Calculated properties

| crystal | symmetry | case | functional | max. atomic spin moment m_s [Bohr magnetons] |
|---|---|---|---|---|
| Br4 Mn1 Pb1 | P2/m | 2D form, 1-layer | rVV10 | 4.527 |